{"compound": "rhombohedral Rb2TlVI6", "space_group": "#148", "method": "DFT-HSE06", "theoretical lowest direct bandgap [eV]": 1.76, "theoretical E_g (with SOC) [eV]": 1.64}
{"compound": "V2Br5Cl", "space_group": "P1", "method": "DFT-HSE06", "theoretical lowest direct bandgap [eV]": 2.63}